| Compound | System | Theory | Remark | Result |
|---|---|---|---|---|
| OH-terminated amorphous SiO2 (4.1 OH/nm²) | reaction (O)2HfCl2* + H2O → (O)2HfCl(OH)* + HCl (co-reactant's ligand exchange; following O-H* + HfCl4 → O-HfCl3* + HCl and then O-H* + O-HfCl3* → (O)2HfCl2* + HCl; the grafted Hf is bonded to two O and one OH of the surface), surface supercell of 1.45 nm² | r2SCAN+rVV10 | not checked against measurements; one patch of a glass that a learned potential made | energy of adsorption before reaction, with negative values for bound states -1.14 eV; reaction energy from separated reactants to separated products 0.35 eV; reaction energy at the most stable site found, from separated reactants to separated products 0.26 eV; energy change from separated reactants to products still adsorbed on the surface -0.25 eV; ΔE_des of the gaseous product 0.60 eV |
| clean germanium (001) surface with a 2×1 reconstruction | reaction H2O(g) → OH* + H* (dissociative adsorption) at the two atoms of one dimer (bare Ge and bare Ge), surface supercell of 2.56 nm² | rev-vdW-DF2//r2SCAN+rVV10 | not checked against measurements | energy of adsorption before reaction, with negative values for bound states -0.48 eV; reaction energy relative to the separated reactants -0.89 eV |